At the DFT-PBEsol level, the band of the bend of OH bonded to two Al (the highest in wavenumber of 3 such; 8 modes per cell) at the reacting site before the step O-H* + MoOCl4 → O-MoOCl3* + HCl on hydroxylated α-Al2O3(0001) slab bearing 15.3 bridging OH per square nanometer of surface (1.4 nm² cell) (remark: not checked against measurements; less sure, as it couples to atoms that were held) shows an infrared intensity (per cell, field normal to the surface) of 50 km/mol.